Computed values

Compound  Space group  System  Method  Remark  Result
C4 N4 Nb5 Ta3  Cm, No. 8  P on the N site (P_N) (site 4 of 4), 1 out of 12  r²SCAN  -  electronic DOS in a window of about ±0.4 eV centered on the Fermi energy 0.378 states/eV per atom
Pd7 Pt2  P-62m, No. 189  neutral Pd-on-Pt antisite (Pd_Pt), 27-atom simulation cell  r²SCAN  -  electronic DOS in a window of about ±0.4 eV centered on the Fermi energy 1.688 states/eV per atom
C4 N1 Sc8  R-3m, No. 166  O on the N site (O_N), 1 out of 4  r2SCAN+D3(BJ)-ATM  doubtful: the average over energy may be far from the value at the Fermi level itself, and can even change the other way  electronic DOS in a window of about ±0.4 eV centered on the Fermi energy 0.501 states/eV per atom
Ni1 Ta3  Pm-3n, No. 223  Au on the Ni site (Au_Ni), 1 out of 8  BLYP  -  electronic DOS in a window of about ±0.4 eV centered on the Fermi energy 1.046 states/eV per atom
Al4 Cu1 Gd1 Ge2  C2/m, No. 12  -  r²SCAN  -  electronic DOS in a window of about ±0.4 eV centered on the Fermi energy 0.171 states/eV per atom; spin polarization near the Fermi level 8.52 %; highest spin moment of any atom 7.097 μ_B
Ge4 Ni2 Sn1 Y4  P-1, No. 2  As on the Ge site (As_Ge) (8-fold site), 1 out of 12  r²SCAN  -  electronic DOS in a window of about ±0.4 eV centered on the Fermi energy 0.432 states/eV per atom
Zr5Te6  P-3m1  -  HSE12s  -  electronic DOS in a window of about ±0.4 eV centered on the Fermi energy 0.454 states/eV per atom
Mo2 S8 V1 W1  P3m1, No. 156  As on the S site (As_S) (site 4 of 8), 1 out of 24  LDA  -  electronic DOS in a window of about ±0.4 eV centered on the Fermi energy 0.260 states/eV per atom; net μ_spin per cell 0.004 μ_B; highest spin moment of any atom 0.002 μ_B
AgCu4Bi  F-43m  -  r2SCAN+rVV10+SOC  doubtful  electronic DOS in a window of about ±0.4 eV centered on the Fermi energy 0.209 states/eV per atom
Cu1 Ga1 Ir1 Pd1  F-43m, No. 216  neutral Cu-on-Ga antisite (Cu_Ga), 32-atom simulation cell  HSE06  -  electronic DOS in a window of about ±0.4 eV centered on the Fermi energy 0.346 states/eV per atom
V3 W1  P4/mmm, No. 123  Mo on the W site (Mo_W), 1 out of 8  PBEsol  -  electronic DOS in a window of about ±0.4 eV centered on the Fermi energy 1.313 states/eV per atom
B1 Pd4 Pt2  Fddd, No. 70  neutral Pt vacancy defect (Vac_Pt), 28-atom simulation cell  optB88-vdW  -  electronic DOS in a window of about ±0.4 eV centered on the Fermi energy 0.931 states/eV per atom
N2 Nb1 Y1  Pnma, No. 62  -  PBEsol  -  electronic DOS in a window of about ±0.4 eV centered on the Fermi energy 0.289 states/eV per atom; isotropic shear modulus μ (Hill approximation) 139.5 GPa; Young's modulus (Voigt–Reuss–Hill average) 348.2 GPa; polycrystalline Poisson's ratio ν (Hill average) 0.248; longitudinal wave velocity of the polycrystalline aggregate 7.667 km/s; polycrystalline transverse sound velocity 4.437 km/s
TiSnSe4  P-1  -  HISS  doubtful: the cell's symmetry or starting geometry may have kept it from a lower structure  electronic DOS in a window of about ±0.4 eV centered on the Fermi energy 0.134 states/eV per atom
Mg2 Rh1 Sr1  R3m, No. 160  Cd on the Mg site (Cd_Mg) (site 1 of 2), 1 out of 16  r²SCAN  -  electronic DOS in a window of about ±0.4 eV centered on the Fermi energy 0.466 states/eV per atom
Ga8 Pt1 Y2  P4/mmm, No. 123  -  HISS  -  electronic DOS in a window of about ±0.4 eV centered on the Fermi energy 0.293 states/eV per atom
As1 Ba4 Se2  Cmcm, No. 63  Al on the As site (Al_As), doped with 25% aluminum  vdW-DF-cx  -  electronic DOS in a window of about ±0.4 eV centered on the Fermi energy 0.508 states/eV per atom
Ga2 In1 La4  R-3m, No. 166  -  HSE06  -  electronic DOS in a window of about ±0.4 eV centered on the Fermi energy 0.770 states/eV per atom
Ag1 C1 Cr1 Y2  P4/mmm, No. 123  neutral Ag vacancy defect (Vac_Ag), 30-atom simulation cell  SCAN+rVV10  -  electronic DOS in a window of about ±0.4 eV centered on the Fermi energy 0.485 states/eV per atom; spin polarization near the Fermi level -14.67 %; net μ_spin per cell 16.38 μ_B; highest spin moment of any atom 3.021 μ_B
Pd14 Sc1 V1  P4/mmm, No. 123  neutral Pd vacancy defect (Va_Pd) (site 4 of 5), 32-atom simulation cell  PBEsol  -  electronic DOS in a window of about ±0.4 eV centered on the Fermi energy 1.107 states/eV per atom; spin polarization near the Fermi level 3.28 %; net μ_spin per cell 0.541 μ_B; highest spin moment of any atom 0.282 μ_B
Co1 Ge4 Pt7  Pm, No. 6  -  PBEsol  doubtful: it relaxed to a cell whose proportions differ from the given one's by over 8%  electronic DOS in a window of about ±0.4 eV centered on the Fermi energy 0.389 states/eV per atom; excess enthalpy over a mechanical mixture of Pnma Co2Ge and Pnma Pt2Ge 36.68 meV atom⁻¹
W3VS7Te  P3m1  -  rVV10  -  electronic DOS in a window of about ±0.4 eV centered on the Fermi energy 0.185 states/eV per atom; spin polarization near the Fermi level -27.80 %; highest spin moment of any atom 0.656 μ_B
D022 VPd3  I4/mmm  Au substituting for Pd (site 1 of 2), 1 in 24  PBEsol  doubtful  electronic DOS in a window of about ±0.4 eV centered on the Fermi energy 0.839 states/eV per atom; spin polarization near the Fermi level 11.35 %; net μ_spin per cell 2.015 μ_B; highest spin moment of any atom 0.936 μ_B
Hf2MoPt  Fm-3m  Ag substituting for Pt, 1 in 8  LAK  -  electronic DOS in a window of about ±0.4 eV centered on the Fermi energy 0.395 states/eV per atom
W5Mo3  Pmm2  -  OFR2  -  electronic DOS in a window of about ±0.4 eV centered on the Fermi energy 0.525 states/eV per atom
ordered VSe0.75S1.25  Cm, No. 8  -  LDA  -  electronic DOS in a window of about ±0.4 eV centered on the Fermi energy 0.683 states/eV per atom; spin polarization near the Fermi level 4.98 %; highest spin moment of any atom 0.563 μ_B
Nb4AlC2P  P-6m2  neutral C-on-P antisite, 32-atom cell  PBEsol  -  electronic DOS in a window of about ±0.4 eV centered on the Fermi energy 0.378 states/eV per atom
Fe9 Hf2 Zr1  R-3m, No. 166  Nb on the Zr site (Nb_Zr), 1 out of 4  PBEsol  -  electronic DOS in a window of about ±0.4 eV centered on the Fermi energy 1.103 states/eV per atom; spin polarization near the Fermi level -11.06 %; net μ_spin per cell 49.15 μ_B; highest spin moment of any atom 1.710 μ_B
Au1 Ni6 Zn5  P2/m, No. 10  -  HSE06  -  electronic DOS in a window of about ±0.4 eV centered on the Fermi energy 0.251 states/eV per atom
Pd6Pt2Zn3Cd  I4mm  -  LDA  -  electronic DOS in a window of about ±0.4 eV centered on the Fermi energy 0.703 states/eV per atom
Sc4S3  Cmmm  neutral S vacancy (site 1 of 2), 28-atom cell  HSE06  -  electronic DOS in a window of about ±0.4 eV centered on the Fermi energy 0.470 states/eV per atom
LaYTe2O2  Aea2  -  HSE06  -  electronic DOS in a window of about ±0.4 eV centered on the Fermi energy 0.130 states/eV per atom